First-principles data

Formula & Space group & Theory & Remark & Energy relative to the composition-weighted average of CaMoO₄ and SrMoO₄ in their I41/a forms [meV per atom] \\
\hline
SrCaMo2O8 & I-4 & revTPSS & doubtful: it includes the strain energy of another functional's geometry & 7.265 \\